* CsIn5S8 (C2/m), neutral In vacancy (site 2 of 3), 28-atom cell: r2SCAN net spin moment of the cell 1 μB, largest spin moment on one atom 0.338 μB
* MgSnZr, slab cut parallel to the (001) plane, film thickness ~8 Å, plane indexed on the ordered lattice, Si replacing the outermost Sn atoms: r2SCAN (remark: doubtful) density of states within about 0.2 eV of the Fermi level 0.862 states/eV per atom
* PdSr₂ (I4/mcm, #140), (100) face, 3.7 Å thin film: PBEsol density of states within about 0.2 eV of the Fermi level 0.759 states/eV per atom
* MgSn₅Te₆ (C2/m, #12): r2SCAN volume 31.5 Å³/atom
* Al₄Fe₃Mn₄Ti₄V (P-43m, #215): r2SCAN (remark: doubtful) net magnetic moment 0.99 μB/atom
* KBS₂ (potassium metathioborate) (R-3c, #167), K-site Na, 1-in-6 replacement: HSE06 substitution energy 0.48 eV
* SrCaNI (R3m), neutral Sr vacancy, 28-atom cell, from the pure elements: PBEsol formation energy 4.68 eV
* Sc3Hf2ZrN6 (C2/m), (010) surface, 9.5 Å film: PBEsol density of states within about 0.2 eV of the Fermi level 0.470 states/eV per atom
* IrSi₂Y₂ (P4/mbm, #127): SevenNet-0 (machine-learned potential) (remark: doubtful: the cell is unstable against strain in DFT) shear modulus (Hill average) 41.94 GPa, Young's modulus (Hill average) 114.3 GPa, elastic constant C11 169.9 GPa, elastic constant C12 137.4 GPa, elastic constant C13 104.8 GPa, elastic constant C33 212.9 GPa
* orthorhombic cesium dihydrogen arsenate: DD-PBE0 calculated band gap 8.33 eV
* Sc2NiAs (Amm2), (010) surface, 3.7 Å film: PBEsol surface energy 1.63 J/m2
* Ba3Sr2Ca (Pm): PBEsol mean distance from Ba to its 12 nearest neighbours 4.216 Å, mean distance from Sr to its 12 nearest neighbours 4.213 Å
* IrRu₄ (R-3m, #166): PBEsol density of states within about 0.2 eV of the Fermi level 0.982 states/eV per atom
* ordered PbS₀.₄Se₀.₆ (Immm, #71), (100) face, 8.5 Å thin film: LDA ionization energy 4.83 eV
* GaGeLaZn₂ (P4/nmm, #129), neutral Ga vacancy defect, calculated in a cell of 40 atoms: r2SCAN mean outward shift of the defect site's first shell of neighbours -0.094 Å, largest shift of a host atom 0.097 Å
* Fe₈Sn (I4/mmm, #139), (001) face, 7.1 Å thin film: LDA density of states within about 0.2 eV of the Fermi level 1.153 states/eV per atom, spin polarisation near the Fermi level -28.06 %, largest spin moment on one atom 2.580 μB